DFT (LDA) predicts that Ta8Ru (I4/mmm) (remark: doubtful: it includes the strain energy of another functional's geometry) has an E_f of -0.11 eV/atom.

DFT (r2SCAN) predicts that ordered Cd0.25Hg0.75S0.5Te0.25Se0.25 (Imm2) has an E_f of -0.31 eV/atom.